1. Ba2Ga3Ge (space group No. 191): WC ΔEf -0.5 eV atom⁻¹
2. Co2NiAgAl4 (space group No. 65): BEEF-vdW (remark: doubtful: it includes the strain energy of another functional's geometry) ΔEf -0.4 eV atom⁻¹